Simulation summary

With r²SCAN, we obtain for TaRhIr2 [P4/mmm] (remark: without LO-TO splitting) a highest-frequency Γ mode without LO–TO splitting of 215 cm⁻¹. Calculations on hexagonal Sb2Te (-0.8% [1-100] uniaxial strain) with LDA yield an electronic density of states near the Fermi level (within about 0.2 eV) of 0.095 states/eV per atom, an elastic strain energy of 0.319 meV/atom and an applied uniaxial stress (σ > 0 for tension) of -0.407 GPa. Calculations on Cu2ZnSnS2Te2 [Fmm2] (under 8 GPa pressure) with N12 yield a mean atomic volume of 21.3 A^3/atom. With PET-OMat-S (machine-learned potential), we obtain for Sr2PtAu [P4/mmm] (remark: without LO-TO splitting) a highest-frequency Γ mode without LO–TO splitting of 154 cm⁻¹. Calculations on T′-La2CuO4 [I4/mmm] (+2% biaxial strain in the (001) plane, other dimensions held) with revTPSS yield an electronic density of states near the Fermi level (within about 0.2 eV) of 0.141 states/eV per atom. Calculations on Li2SrO2 [P-3m1] with GGA-PBEsol yield a directionally averaged hole effective mass (harmonic mean) of 1.043 m0, a shear modulus (VRH average) of 54.19 GPa, an aggregate Young's modulus Y (VRH) of 133.8 GPa, a c11 of 138.5 GPa and a c12 of 42.96 GPa. With HSE, we obtain for Mo2IrZn [P4/mmm] (remark: without LO-TO splitting) a highest-frequency Γ mode without LO–TO splitting of 248 cm⁻¹. With r²SCAN, we obtain for MgHf2C [R3m] a mean atomic volume of 18.2 A^3/atom.